DFT results

| Compound | Symmetry | Functional | Result |
|---|---|---|---|
| Sr2Pb2Cu3CmO8 | P2/m | r2SCAN meta-GGA | Cm spin moment magnitude (with SOC) 6.29 Bohr magnetons |
| LiMgIrO4 | Imma | r2SCAN meta-GGA | abs(m_spin) on Ir (SOC) 0.78 Bohr magnetons |
| Ni6PdPt | P4/mmm | r2SCAN meta-GGA | abs(m_spin) on Ni (SOC) 0.91 Bohr magnetons; abs(m_spin) on Pd (SOC) 0.30 Bohr magnetons; abs(m_spin) on Pt (SOC) 0.39 Bohr magnetons; total spin magnetic moment with spin-orbit coupling 5.66 μB per formula unit |
| Ta(O2)F5 | Imm2 | r2SCAN+rVV10 | abs(m_spin) on O (SOC) 0.57 Bohr magnetons |